Calculated properties

alpha-quartz germania, interstitial Ar atom (Ar_i), growth conditions chosen to minimise the dopant's formation energy, Ar chemical potential 0 eV referenced to the element / r²SCAN with HSE06 band edges (remark: a lower state may be missing; not checked against measurements) / ΔEf(q = +1) with the Fermi energy at the VBM: 1.48 eV / ΔEf(q = 0) with the Fermi energy at the VBM: 2.74 eV / midgap formation energy: 2.74 eV